Simulation summary

When a carbon dopant on an arsenic site ($\mathrm{C_{As}}$) in CaAl2Si2-type BaMg$_{2}$As$_{2}$ is calculated with r²SCAN+rVV10 with HSE06 band edges, the FWHM at 300 K of the luminescence from electron capture by a centre of charge 0 is 0.34 eV.

When a chlorine dopant on an oxygen site ($\mathrm{Cl_{O}}$) in Cu1 O6 Y3 [P$\bar{1}$, no. 2] (2i position, fractional coordinates 0.15, 0.29, 0.39) is calculated with r²SCAN with HSE06 band edges, the 300 K emission peak width (FWHM) for capture of a VBM hole by the 0 charge state is 0.48 eV.

When an antimony dopant on a tellurium site ($\mathrm{Sb_{Te}}$) in Ca1 O6 Te1 Ti1 [P312, no. 149] is calculated with r²SCAN with HSE06 band edges (remark: further charges may be stable), the FWHM at 300 K of the luminescence from electron capture by a centre of charge 0 is 0.71 eV.

We ran r²SCAN with HSE06 band edges on N on O's site in NaGaO2 [Pna21] (site 4a at 0.11 0.16 0.44) and found that its 300 K emission peak width (FWHM) for capture of a VBM hole by the -1 charge state is 0.60 eV.

When O vacancy in bixbyite In2O3 [Ia-3] is calculated with DD-RSH-CAM (remark: further charges may be stable), the 300 K emission peak width (FWHM) for capture of a VBM hole by the +1 charge state is 0.48 eV.

When a native magnesium interstitial ($\mathrm{Mg_{i}}$) in Br1 Cl3 Mg2 [R$\bar{3}$m, no. 166] is calculated with r²SCAN+rVV10 with HSE06 band edges (remark: further charges may be stable), the 300 K emission peak width (FWHM) for capture of a VBM hole by the +1 charge state is 0.56 eV.

When a sulfur dopant on a fluorine site ($\mathrm{S_{F}}$) in F6 Hf1 Li2 [P$\bar{3}$1m, no. 162] is calculated with r²SCAN with HSE06 band edges (remark: further charges may be stable), the 300 K emission peak width (FWHM) for capture of a VBM hole by the -1 charge state is 0.77 eV.

We ran r²SCAN with HSE06 band edges on Zr on La's site in La2SiO4Se [Pbcm] (site 4d at 0.38 0.54 0.25) and found that its 300 K emission peak width (FWHM) for capture of a VBM hole by the 0 charge state is 0.51 eV.